{"formula": "interstitial carbon at the commensurate Ru(0001)/Al3Sc(111) interface", "case": "most stable site, one solute atom per 0.87 nm², matched at 3:13 surface cells, rotated by 16.1°, Ru strained by 2.7% and 2.7%", "xc": "r²SCAN", "remark": "an idealized interface, with no sites tried inside the Ru", "nearest Al neighbour distance from the C solute [Å]": 2.00, "nearest Sc neighbour distance from the C solute [Å]": 2.19, "atoms-in-molecules (AIM) charge of the C solute atom [e]": -3.22, "Voronoi volume of the C solute [Å³]": 9.0}
{"formula": "homogeneous gas-phase protolytic reaction between SiHCl3 and N2H4 producing SiHCl2NHNH2 and HCl", "xc": "PBE0-D3(BJ)//ωB97X-D3(BJ)", "remark": "the same calculation in ωB97M-V missed its lab check on activation energies", "Δ‡H at 298 K (singlet PES, referenced to separated reactants) [kJ/mol]": 28.0}